Computed values

We ran DFT-PBEsol on monoclinic BaSrHf3Se8 (Cm, #8) (remark: doubtful) and found that its mean electronic relative permittivity is 8.000 and its long-wavelength refractive index (mean over directions) is 2.829.

When tetragonal ScSF (P4/nmm, #129) (lattice parameters set to YSF values) is calculated with GAM (remark: doubtful), the mean electronic relative permittivity is 8.110 and the long-wavelength refractive index (mean over directions) is 2.848.

When monoclinic NaAsS2 (Pm, #6) is calculated with DFT-PBEsol (remark: doubtful), the mean electronic relative permittivity is 11.37, the mean lattice thermal conductivity at 300 K is 2.591 W/(m K), the mean lattice thermal conductivity at 300 K with a single isotope of each element is 2.597 W/(m K) and the long-wavelength refractive index (mean over directions) is 3.372.

When AlBiO3 (C2/m) is calculated with r2SCAN+D3(BJ), the mean electronic relative permittivity is 4.995 and the long-wavelength refractive index (mean over directions) is 2.235.

When monoclinic Rb2KInI3Br (Pm, #6) is calculated with DFT-PBEsol, the mean electronic relative permittivity is 3.524 and the long-wavelength refractive index (mean over directions) is 1.877.

We ran r2SCAN+D3(BJ)-ATM on triclinic MgGa2Se3Te (P1, #1) and found that its mean electronic relative permittivity is 6.296 and its long-wavelength refractive index (mean over directions) is 2.509.

When orthorhombic ordered PbS0.75Se0.25 (Pmmn, #59) is calculated with DFT-PBEsol (remark: doubtful), the mean electronic relative permittivity is 10.90 and the long-wavelength refractive index (mean over directions) is 3.302.

We ran r2SCAN+D3(BJ)-ATM on rhombohedral Sr3Be3SbAs2H3 (R3, #146) and found that its mean electronic relative permittivity is 8.039 and its long-wavelength refractive index (mean over directions) is 2.835.

We ran DFT-PBEsol on orthorhombic CdZn3Te2Se2 (Pmm2, #25) (remark: doubtful) and found that its mean electronic relative permittivity is 8.589 and its long-wavelength refractive index (mean over directions) is 2.931.

When triclinic Cd2MgZn3S6 (P1, #1) is calculated with DFT-PBEsol, the mean electronic relative permittivity is 5.808 and the long-wavelength refractive index (mean over directions) is 2.410.

We ran r2SCAN+D3(BJ) on KRbAgRhF6 (F-43m) and found that its mean electronic relative permittivity is 3.210, its long-wavelength refractive index (mean over directions) is 1.792 and its birefringence (extraordinary less ordinary index) is 0.000.

We ran AM05 on RbK2NaBr4 (P2/m) and found that its mean electronic relative permittivity is 2.601 and its long-wavelength refractive index (mean over directions) is 1.613.

We ran N12 on triclinic SiCO4 (P1, #1) and found that its mean electronic relative permittivity is 2.406 and its long-wavelength refractive index (mean over directions) is 1.551.

We ran SOGGA on tetragonal Cs2SeI4 (I4/mmm, #139) (+2.4% biaxial strain in (001), no Poisson relaxation) and found that its mean electronic relative permittivity is 3.534 and its long-wavelength refractive index (mean over directions) is 1.880.

We ran r2SCAN+D3(BJ) on monoclinic MgAlBF8 (Cm, #8) and found that its mean electronic relative permittivity is 1.783 and its long-wavelength refractive index (mean over directions) is 1.335.

We ran DFT-PBEsol on monoclinic SrP2O6 (C2/m, #12) and found that its mean electronic relative permittivity is 3.373 and its long-wavelength refractive index (mean over directions) is 1.837. In experiments on SrP2O6 (amorphous), the refractive index is 1.5614 (at 546 nm).

We ran GAM on rhombohedral Ba2LaNbO6 (R-3, #148) (-1.6% isotropic strain within the (0001) plane) and found that its mean electronic relative permittivity is 4.800, its long-wavelength refractive index (mean over directions) is 2.191 and its birefringence (extraordinary less ordinary index) is -0.021.

When tetragonal Ba4Sr2ZrO8 (I4/mmm, #139) is calculated with SOGGA, the mean electronic relative permittivity is 3.924, the long-wavelength refractive index (mean over directions) is 1.981 and the birefringence (extraordinary less ordinary index) is 0.004.

When CsRbMg3SiAs4 (P2) is calculated with DFT-PBEsol (remark: doubtful), the mean electronic relative permittivity is 7.537 and the long-wavelength refractive index (mean over directions) is 2.745.

We ran DFT (r2SCAN) on RbCsMgCl4 (I4mm) and found that its mean electronic relative permittivity is 2.532, its long-wavelength refractive index (mean over directions) is 1.591 and its birefringence (extraordinary less ordinary index) is -0.015.

We ran DFT (r2SCAN) on tetragonal ordered In0.25Al0.75Sb (I-42m, #121) (+2% isotropic strain within the (100) plane) (remark: doubtful) and found that its mean electronic relative permittivity is 11.38 and its long-wavelength refractive index (mean over directions) is 3.373.

We ran DFT-PBEsol on orthorhombic Mg2CdZnTe4 (Pmm2, #25) and found that its mean electronic relative permittivity is 7.093 and its long-wavelength refractive index (mean over directions) is 2.663.

We ran DFT-PBEsol on tetragonal Li2Mg2AsP (P-4m2, #115) (periodic 1/1 multilayer) and found that its mean electronic relative permittivity is 7.453, its mean lattice thermal conductivity at 300 K is 6.883 W/(m K), its lattice thermal conductivity across the c axis at 300 K is 7.204 W/(m K), its lattice thermal conductivity along the c axis at 300 K is 6.240 W/(m K), its mean lattice thermal conductivity at 300 K with a single isotope of each element is 7.002 W/(m K) and its long-wavelength refractive index (mean over directions) is 2.730.

When CaCdZnTe2Se (C2) is calculated with AK13, the mean electronic relative permittivity is 5.191 and the long-wavelength refractive index (mean over directions) is 2.278.

When rhombohedral LuZnPO (R-3m, #166) is calculated with DFT-PBEsol (remark: doubtful), the mean electronic relative permittivity is 8.852 and the long-wavelength refractive index (mean over directions) is 2.975.

We ran DFT-PBEsol on orthorhombic KTlSeS (Ima2, #46) (+0.75% [010] uniaxial strain) (remark: doubtful) and found that its mean electronic relative permittivity is 6.928 and its long-wavelength refractive index (mean over directions) is 2.632.

We ran HLE16 on cubic MgHe2TiF6 (Fm-3m, #225) and found that its mean electronic relative permittivity is 2.074, its long-wavelength refractive index (mean over directions) is 1.440 and its birefringence (extraordinary less ordinary index) is 0.000.

When triclinic MgCd5S4Te2 (P1, #1) is calculated with DFT-PBEsol (remark: doubtful), the mean electronic relative permittivity is 6.850 and the long-wavelength refractive index (mean over directions) is 2.617.

When rhombohedral Ba2La4S7O (R3m, #160) is calculated with r2SCAN+D4, the mean electronic relative permittivity is 4.549, the long-wavelength refractive index (mean over directions) is 2.133 and the birefringence (extraordinary less ordinary index) is 0.023.

We ran DFT-PBEsol on hexagonal Cs6AgAuO2 (P-6m2, #187) and found that its mean electronic relative permittivity is 5.143 and its long-wavelength refractive index (mean over directions) is 2.268.

When rhombohedral CdPbF6 (R-3, #148) is calculated with DFT (LDA), the mean electronic relative permittivity is 2.702, the long-wavelength refractive index (mean over directions) is 1.644 and the birefringence (extraordinary less ordinary index) is 0.040.

We ran DFT-PBEsol on orthorhombic Ag2SbOF5 (Imm2, #44) (remark: doubtful) and found that its mean electronic relative permittivity is 2.625 and its long-wavelength refractive index (mean over directions) is 1.620.